First-principles data

rev-vdW-DF2 predicts that NHN* dissociation to NH* + N* at the (10-11) surface of ruthenium has a breaking N–N bond length in the transition state of 1.85 Å, an imaginary frequency of the transition state (magnitude, rigid slab) of 572 1/cm, a net atomic Bader charges summed over the adsorbate in the transition state of -1.07 e and a ZPVE correction to the forward barrier height of -0.07 eV.
rev-vdW-DF2 gives N2H4* → 2 NH2* on F-precovered Mo(110) (10.7 F/nm²) (surface cell area 1.12 nm²) (remark: the layer has a lower arrangement that the search missed) a breaking N–N bond length in the transition state of 1.93 Å, an imaginary frequency of the transition state (magnitude, rigid slab) of 489 1/cm, a net atomic Bader charges summed over the adsorbate in the transition state of -0.11 e and a ZPVE correction to the forward barrier height of -0.14 eV.
rev-vdW-DF2 gives the reaction N2H4* → 2 NH2* on Rh(111) precovered with 7.9 NH per nm² (1.01 nm² cell) (remark: the barrier may be too high, as the path starts above the reactants' lowest state; the layer rearranges into a higher form than its reference, and a lower one may exist) a breaking N–N bond length in the transition state of 1.86 Å, an imaginary frequency of the transition state (magnitude, rigid slab) of 359 1/cm, a net atomic Bader charges summed over the adsorbate in the transition state of -0.08 e and a ZPVE correction to the forward barrier height of -0.10 eV.